| Formula | Space group | Functional | G_VRH [GPa] | Hill-averaged Young's modulus [GPa] | νH |
|---|---|---|---|---|---|
| Sr2HgP2 | Cmc21 | PET-OMAD-S (machine-learned potential) | 27.71 | 69.04 | 0.246 |